Simulation summary

crystal & space group & system & functional & remark & result \\
\hline
LiFeP(100) & P4/nmm & 3.6 Å slab & DFT-LDA & doubtful & work function 4.24 eV \\
Ti$_4$NbN$_5$ & R-3m & - & revPBE & doubtful: it includes the strain energy of another functional's geometry & enthalpy of formation -1.40 eV/atom \\